Relaxed structures from a DFT study of these cases:
- the sublimation In2(C4H11OSi)2(CH2SiMe3)4(s) → In2(C4H11OSi)2(CH2SiMe3)4(g) (C4H11OSi has SMILES C[Si](C)(C)C[O-], CH2SiMe3 has SMILES C[Si](C)(C)[CH2-]); molecular crystal, hypothetical packing copied from the Ga analogue
- the sublimation 1/2 In2(C4H11OSi)2(CH2SiMe3)4(s) → InC12H33OSi3(g) (C4H11OSi has SMILES C[Si](C)(C)C[O-], CH2SiMe3 has SMILES C[Si](C)(C)[CH2-]); molecular crystal, hypothetical packing copied from the Ga analogue
- gaseous In2(C4H11OSi)2(CH2SiMe3)4 in the saturated vapor over solid In2(C4H11OSi)2(CH2SiMe3)4 (C4H11OSi has SMILES C[Si](C)(C)C[O-], CH2SiMe3 has SMILES C[Si](C)(C)[CH2-]); molecular crystal, hypothetical packing copied from the Ga analogue
- gaseous InC12H33OSi3 in the saturated vapor over solid In2(C4H11OSi)2(CH2SiMe3)4 (C4H11OSi has SMILES C[Si](C)(C)C[O-], CH2SiMe3 has SMILES C[Si](C)(C)[CH2-]); molecular crystal, hypothetical packing copied from the Ga analogue
- gaseous In2(C4H11OSi)2(CH2SiMe3)4 (C4H11OSi has SMILES C[Si](C)(C)C[O-], CH2SiMe3 has SMILES C[Si](C)(C)[CH2-]); hypothetical packing copied from the Ga analogue
- gaseous InC12H33OSi3, the monomer of In2(C4H11OSi)2(CH2SiMe3)4 (C4H11OSi has SMILES C[Si](C)(C)C[O-], CH2SiMe3 has SMILES C[Si](C)(C)[CH2-]); hypothetical packing copied from the Ga analogue

They can include metastable forms, forms that only their symmetry keeps from distorting, and reference structures, such as a clean host or a free molecule. Many lattices were held, and may come from another functional.

The crystal (InC12H33OSi3), relaxed in rev-vdW-DF2 with the lattice free:
{"group": "P-1", "cell": {"a": 11.954, "b": 12.527, "c": 14.213, "alpha": 102.2, "beta": 105.9, "gamma": 90.85}, "sites": [["C", "2i", 0.0403, 0.4724, 0.3217], ["C", "2i", 0.0489, 0.8213, 0.0347], ["C", "2i", 0.0613, 0.7162, 0.2999], ["C", "2i", 0.0672, 0.7573, 0.6057], ["C", "2i", 0.0806, 0.52, 0.1333], ["C", "2i", 0.0956, 0.9966, 0.7302], ["C", "2i", 0.0975, 0.1631, 0.2647], ["C", "2i", 0.1147, 0.0791, 0.4549], ["C", "2i", 0.1993, 0.3722, 0.6325], ["C", "2i", 0.2164, 0.7676, 0.9028], ["C", "2i", 0.252, 0.372, 0.9309], ["C", "2i", 0.2549, 0.9855, 0.0561], ["C", "2i", 0.2749, 0.583, 0.3385], ["C", "2i", 0.3005, 0.7706, 0.1282], ["C", "2i", 0.3256, 0.2903, 0.1258], ["C", "2i", 0.3371, 0.5848, 0.6433], ["C", "2i", 0.356, 0.8572, 0.5276], ["C", "2i", 0.3706, 0.3705, 0.504], ["C", "2i", 0.381, 0.1619, 0.9306], ["C", "2i", 0.393, 0.0665, 0.3478], ["C", "2i", 0.4154, 0.0941, 0.652], ["C", "2i", 0.4233, 0.9073, 0.7613], ["C", "2i", 0.4623, 0.4002, 0.7329], ["C", "2i", 0.4849, 0.6207, 0.9523], ["H", "2i", 0.0092, 0.1363, 0.0179], ["H", "2i", 0.0145, 0.488, 0.9021], ["H", "2i", 0.0158, 0.7343, 0.0147], ["H", "2i", 0.0331, 0.2827, 0.7347], ["H", "2i", 0.0412, 0.8568, 0.1104], ["H", "2i", 0.0429, 0.1961, 0.2029], ["H", "2i", 0.0496, 0.0683, 0.7548], ["H", "2i", 0.0546, 0.5416, 0.7175], ["H", "2i", 0.0727, 0.0712, 0.5135], ["H", "2i", 0.0765, 0.3924, 0.3017], ["H", "2i", 0.0801, 0.751, 0.3812], ["H", "2i", 0.1073, 0.7721, 0.2698], ["H", "2i", 0.1133, 0.4384, 0.1161], ["H", "2i", 0.117, 0.7201, 0.6666], ["H", "2i", 0.1195, 0.5741, 0.0969], ["H", "2i", 0.1304, 0.7843, 0.5699], ["H", "2i", 0.1362, 0.0908, 0.231], ["H", "2i", 0.1469, 0.9991, 0.4294], ["H", "2i", 0.1511, 0.0215, 0.6867], ["H", "2i", 0.1538, 0.9762, 0.7978], ["H", "2i", 0.1543, 0.7981, 0.8433], ["H", "2i", 0.1653, 0.329, 0.9146], ["H", "2i", 0.1699, 0.2251, 0.3079], ["H", "2i", 0.1792, 0.4166, 0.7011], ["H", "2i", 0.1914, 0.1384, 0.4903], ["H", "2i", 0.1983, 0.6779, 0.8873], ["H", "2i", 0.2054, 0.2856, 0.6377], ["H", "2i", 0.2163, 0.0191, 0.9895], ["H", "2i", 0.2263, 0.0342, 0.1184], ["H", "2i", 0.2417, 0.2417, 0.1076], ["H", "2i", 0.2485, 0.4572, 0.9706], ["H", "2i", 0.2623, 0.8661, 0.5194], ["H", "2i", 0.2671, 0.6058, 0.5828], ["H", "2i", 0.2682, 0.3746, 0.8587], ["H", "2i", 0.2756, 0.6822, 0.1137], ["H", "2i", 0.2883, 0.6007, 0.4203], ["H", "2i", 0.2961, 0.808, 0.2046], ["H", "2i", 0.297, 0.1109, 0.904], ["H", "2i", 0.3038, 0.3895, 0.4402], ["H", "2i", 0.3049, 0.7845, 0.8974], ["H", "2i", 0.3131, 0.505, 0.3177], ["H", "2i", 0.3159, 0.3731, 0.1674], ["H", "2i", 0.3211, 0.623, 0.7154], ["H", "2i", 0.3237, 0.106, 0.6505], ["H", "2i", 0.3238, 0.6481, 0.3216], ["H", "2i", 0.3348, 0.0049, 0.2857], ["H", "2i", 0.3386, 0.9315, 0.7724], ["H", "2i", 0.3663, 0.148, 0.3371], ["H", "2i", 0.3711, 0.2806, 0.4924], ["H", "2i", 0.3712, 0.7703, 0.5252], ["H", "2i", 0.3754, 0.878, 0.4618], ["H", "2i", 0.3763, 0.0556, 0.4179], ["H", "2i", 0.3921, 0.254, 0.1779], ["H", "2i", 0.3925, 0.7786, 0.1279], ["H", "2i", 0.3998, 0.1753, 0.8615], ["H", "2i", 0.4208, 0.6225, 0.6422], ["H", "2i", 0.4229, 0.6538, 0.8947], ["H", "2i", 0.4231, 0.8177, 0.7535], ["H", "2i", 0.43, 0.396, 0.7976], ["H", "2i", 0.4311, 0.122, 0.5878], ["H", "2i", 0.4485, 0.627, 0.0164], ["H", "2i", 0.4564, 0.4022, 0.5019], ["H", "2i", 0.4634, 0.5375, 0.2413], ["H", "2i", 0.471, 0.1486, 0.7209], ["H", "2i", 0.4899, 0.5336, 0.9209], ["H", "2i", 0.4951, 0.3204, 0.7089], ["In", "2i", 0.0453, 0.3735, 0.5087], ["In", "2i", 0.4432, 0.0237, 0.0984], ["O", "2i", 0.0615, 0.5036, 0.4295], ["O", "2i", 0.4742, 0.1058, 0.9841], ["Si", "2i", 0.0107, 0.1239, 0.3466], ["Si", "2i", 0.1148, 0.5751, 0.2729], ["Si", "2i", 0.205, 0.8372, 0.0306], ["Si", "2i", 0.3413, 0.4319, 0.6274], ["Si", "2i", 0.3683, 0.3017, 0.0096], ["Si", "2i", 0.4489, 0.947, 0.6488]]}

A free molecule (24 C, 66 H, 2 In, 2 O and 6 Si atoms), relaxed in rev-vdW-DF2:
100
pbc="F F F"
H -2.133 4.247 3.492
H -2.369 3.283 2.014
H -1.333 4.73 1.976
H -1.129 1.789 5.095
H -1.499 0.786 3.682
H 0.124 0.718 4.425
H 0.718 4.306 4.858
H 2.009 3.241 4.255
H 1.513 4.665 3.31
H 2.133 -4.247 -3.492
H 2.369 -3.283 -2.014
H 1.333 -4.73 -1.976
H 1.129 -1.789 -5.095
H 1.499 -0.786 -3.682
H -0.124 -0.718 -4.425
H -0.718 -4.306 -4.858
H -2.009 -3.241 -4.255
H -1.513 -4.665 -3.31
H -5.303 -2.905 1.901
H -5.001 -2.131 3.473
H -4.993 -3.907 3.341
H -2.236 -3.927 4.662
H -2.065 -2.157 4.7
H -0.825 -3.154 3.905
H -2.952 -4.364 0.4
H -2.731 -5.354 1.861
H -1.349 -4.48 1.169
H 0.955 -3.851 0.502
H 1.113 -4.519 2.149
H 2.335 -4.89 0.91
H 4.653 -3.847 2.654
H 3.487 -3.557 3.968
H 4.556 -2.244 3.422
H 4.119 -0.951 0.593
H 2.775 -1.515 -0.433
H 4.198 -2.561 -0.161
H 5.303 2.905 -1.901
H 5.001 2.131 -3.473
H 4.993 3.907 -3.341
H 2.236 3.927 -4.662
H 2.065 2.157 -4.7
H 0.825 3.154 -3.905
H 2.952 4.364 -0.4
H 2.731 5.354 -1.861
H 1.349 4.48 -1.169
H -0.955 3.851 -0.502
H -1.113 4.519 -2.149
H -2.335 4.89 -0.91
H -4.653 3.847 -2.654
H -3.487 3.557 -3.968
H -4.556 2.244 -3.422
H -4.119 0.951 -0.593
H -2.775 1.515 0.433
H -4.198 2.561 0.161
H 1.671 1.677 1.738
H 0.943 2.999 0.827
H -1.671 -1.677 -1.738
H -0.943 -2.999 -0.827
H -2.841 -0.472 2.109
H -2.818 -1.31 0.547
H 1.158 -1.624 3.559
H 2.031 -0.339 2.699
H 2.841 0.472 -2.109
H 2.818 1.31 -0.547
H -1.158 1.624 -3.559
H -2.031 0.339 -2.699
O -0.138 1.207 0.744
O 0.138 -1.207 -0.743
C -1.631 3.863 2.589
C -0.708 1.39 4.157
C 1.142 3.848 3.95
C 1.631 -3.863 -2.589
C 0.708 -1.39 -4.157
C -1.142 -3.848 -3.95
C -4.708 -2.974 2.826
C -1.91 -3.052 4.076
C -2.43 -4.414 1.37
C 1.675 -4.097 1.299
C 3.958 -3.104 3.08
C 3.519 -1.833 0.314
C 4.708 2.974 -2.826
C 1.91 3.052 -4.076
C 2.43 4.414 -1.37
C -1.675 4.097 -1.299
C -3.958 3.104 -3.08
C -3.519 1.833 -0.314
C 0.692 2.136 1.477
C -0.692 -2.136 -1.477
C -2.413 -1.337 1.573
C 1.507 -1.301 2.563
C 2.413 1.337 -1.573
C -1.507 1.301 -2.563
Si -0.145 2.808 3.05
Si 0.145 -2.808 -3.05
Si -2.86 -2.928 2.45
Si 2.661 -2.574 1.816
Si 2.86 2.928 -2.45
Si -2.661 2.574 -1.816
In -0.288 -0.896 1.404
In 0.288 0.896 -1.404

A free molecule (24 C, 66 H, 2 In, 2 O and 6 Si atoms), relaxed in rev-vdW-DF2:
100
pbc="F F F"
H -0.083 4.389 4.94
H 0.478 4.984 3.361
H 1.453 3.801 4.266
H -2.839 3.421 3.603
H -2.244 4.119 2.077
H -2.758 2.418 2.133
H 0.434 0.813 4.546
H -1.042 1.497 5.268
H -1.171 0.373 3.908
H 1.501 -4.545 -3.487
H 1.806 -3.771 -1.915
H 0.397 -4.839 -2.122
H 1.564 -1.783 -4.887
H 1.893 -0.993 -3.334
H 0.525 -0.448 -4.344
H -0.974 -3.66 -5.208
H -1.991 -2.302 -4.672
H -2.074 -3.866 -3.828
H -5.277 -2.71 2.279
H -4.752 -2.012 3.827
H -4.855 -3.78 3.639
H -1.947 -4.006 4.603
H -1.756 -2.243 4.727
H -0.614 -3.194 3.75
H -3.222 -4.223 0.473
H -2.831 -5.28 1.848
H -1.531 -4.42 0.999
H 0.708 -3.883 0.506
H 0.927 -4.46 2.18
H 2.022 -5.012 0.892
H 4.535 -4.072 2.411
H 3.498 -3.58 3.772
H 4.636 -2.416 3.055
H 4.12 -1.315 0.158
H 2.651 -1.811 -0.719
H 3.98 -2.979 -0.462
H 5.291 3.317 -0.776
H 5.673 2.291 -2.176
H 5.437 4.042 -2.396
H 3.302 3.469 -4.563
H 3.466 1.711 -4.345
H 1.869 2.479 -4.205
H 2.64 5.296 -2.064
H 1.205 4.295 -1.758
H 2.407 4.543 -0.469
H -1.198 3.888 -0.289
H -1.33 4.821 -1.803
H -2.713 4.729 -0.689
H -4.544 3.706 -2.966
H -3.178 3.811 -4.103
H -4.075 2.285 -3.929
H -3.792 0.593 -1.292
H -2.754 1.202 0.025
H -4.29 2.023 -0.358
H 1.508 1.934 1.854
H 0.62 3.199 0.997
H -1.713 -1.175 -1.938
H -1.306 -2.623 -1.014
H -2.747 -0.41 2.221
H -2.848 -1.233 0.656
H 1.387 -1.445 3.39
H 2.219 -0.321 2.291
H 3.116 0.438 -1.593
H 2.873 1.411 -0.127
H -0.545 2.282 -3.507
H -1.416 0.759 -3.248
O -0.176 1.281 0.748
O 0.082 -1.062 -0.823
C 0.423 4.093 4.007
C -2.244 3.21 2.7
C -0.57 1.203 4.316
C 1.015 -4.072 -2.618
C 1.085 -1.333 -4.002
C -1.39 -3.156 -4.321
C -4.583 -2.844 3.124
C -1.674 -3.1 4.038
C -2.569 -4.33 1.355
C 1.461 -4.142 1.27
C 3.942 -3.239 2.822
C 3.417 -2.149 -0.004
C 5.078 3.157 -1.845
C 2.94 2.608 -3.978
C 2.285 4.385 -1.554
C -1.876 4.153 -1.116
C -3.683 3.154 -3.376
C -3.421 1.506 -0.797
C 0.481 2.263 1.578
C -0.858 -1.813 -1.628
C -2.373 -1.279 1.65
C 1.63 -1.254 2.33
C 2.642 1.354 -1.204
C -1.057 1.672 -2.742
Si -0.498 2.688 3.155
Si -0.023 -2.598 -3.151
Si -2.792 -2.874 2.533
Si 2.609 -2.682 1.61
Si 3.237 2.862 -2.133
Si -2.501 2.613 -2.008
In -0.263 -0.848 1.342
In 0.491 1.041 -1.347

A free molecule (12 C, 33 H, 1 In, 1 O and 3 Si atoms), relaxed in rev-vdW-DF2:
50
pbc="F F F"
H 0.532 -1.82 -3.608
H 0.423 -1.723 -1.833
H -0.507 -0.59 -2.849
H 3.629 -1.609 -3.416
H 3.553 -1.454 -1.642
H 4.387 -0.215 -2.608
H 2.025 0.51 -5.183
H 2.735 1.86 -4.271
H 0.967 1.695 -4.384
H -2.636 4.717 -0.26
H -3.217 4.637 1.419
H -4.189 3.929 0.107
H -4.254 1.247 1.652
H -3.215 1.878 2.95
H -2.758 0.394 2.08
H -1.678 2.112 -1.714
H -3.235 1.343 -1.331
H -1.715 0.549 -0.87
H -1.038 -1.578 0.243
H -2.046 -2.004 1.654
H -1.412 -3.275 0.588
H -0.058 -4.778 2.919
H -0.759 -3.587 4.041
H 0.991 -3.908 4.064
H 2.764 -3.027 1.645
H 2.066 -2.013 0.355
H 1.681 -3.76 0.438
H 2.616 1.888 -1.148
H 0.851 1.86 -1.316
H -0.533 3.244 2.29
H 0.076 3.314 0.611
H -0.023 -0.621 3.807
H 1.709 -0.778 3.421
O 1.675 0.38 -0.03
In 0.551 0.855 1.612
C 0.453 -1.124 -2.757
C 3.517 -0.891 -2.587
C 1.909 1.131 -4.281
C -3.16 4.08 0.47
C -3.206 1.394 1.959
C -2.217 1.527 -0.951
C -1.169 -2.309 1.059
C 0.115 -3.804 3.405
C 1.861 -2.853 1.038
C 1.742 1.202 -1.2
C -0.52 2.717 1.321
C 0.694 -0.803 2.99
Si 1.907 0.072 -2.719
Si -2.269 2.436 0.698
Si 0.385 -2.447 2.124

A free molecule (12 C, 33 H, 1 In, 1 O and 3 Si atoms), relaxed in rev-vdW-DF2:
50
pbc="F F F"
H -2.998 -1.437 4.884
H -1.836 -0.113 5.124
H -3.205 0.096 4.007
H -0.641 -3.436 4.013
H 0.482 -2.105 4.387
H 0.515 -2.865 2.779
H -3.097 -2.937 2.131
H -1.921 -2.564 0.86
H -3.23 -1.407 1.237
H -3.551 3.894 -1.006
H -3.456 3.508 -2.74
H -2.517 4.868 -2.078
H 0.017 3.644 -3.339
H -0.824 2.187 -3.915
H 0.608 2.04 -2.867
H -1.075 3.41 0.84
H -0.023 4.321 -0.268
H 0.399 2.655 0.198
H 2.552 0.898 -0.554
H 2.931 0.951 -2.302
H 4.21 0.604 -1.119
H 3.82 -1.72 -3.735
H 3.733 -3.268 -2.863
H 4.987 -2.079 -2.44
H 4.044 -2.09 0.566
H 2.811 -3.306 0.158
H 2.322 -1.771 0.933
H -1.191 0.919 1.785
H 0.212 0.632 2.824
H -2.662 0.567 -2.002
H -2.642 0.91 -0.249
H 0.851 -1.416 -3.099
H 0.673 -2.702 -1.885
O 0.298 -0.392 1.02
In -0.381 -0.419 -0.911
C -2.456 -0.626 4.371
C -0.149 -2.542 3.596
C -2.514 -2.119 1.678
C -2.869 3.845 -1.87
C -0.306 2.631 -3.049
C -0.441 3.323 -0.057
C 3.147 0.428 -1.355
C 3.934 -2.192 -2.746
C 3.012 -2.223 0.202
C -0.473 0.131 2.107
C -2.042 0.946 -1.173
C 0.99 -1.655 -2.032
Si -1.399 -1.292 2.959
Si -1.424 2.685 -1.53
Si 2.774 -1.417 -1.476
